DFT results

Hf4InS8 in #166 | r2SCAN+rVV10 | V/N 25 Å³/atom
BiDySe3 in #62 | r2SCAN+rVV10 | V/N 26 Å³/atom